{"compound": "HfF4(100) surface", "system": "reaction Hf(dmae)3* + F* → Hf vacancy + HfF(dmae)3(g) (dmae = 2-dimethylaminoethoxide) at a top Hf atom (originally bonded to 6 F), 1.52 nm² cell", "method": "rev-vdW-DF2//r2SCAN+rVV10", "remark": "not checked against measurements; a state may be metastable", "E_des of the etch product [eV]": 3.27}